- copper niobium selenide (CuNbSe3) (C2/m): PBEsol V/N 22 Å3/atom
- uranium antimonide (USb) (P63/mmc), started as NiAs type: PBEsol ΔH_f 0.1 eV per atom [observed: USb (Fm-3m): formation enthalpy = -139 kJ/mol, or -0.718 eV/atom (298.15 K, direct reaction calorimetry)]